compound, case, method, shortest O(adsorbate)-Ir(surface) bond length [Å], largest-magnitude change in C-O bond length on adsorption (signed) [Å], largest Δd(C-C) on adsorption [Å]
tBuOH adsorbed on bare Ir(111), "adsorbed as the whole molecule, 0.98 per square nanometre", r2SCAN+rVV10, 2.24, 0.042, -0.013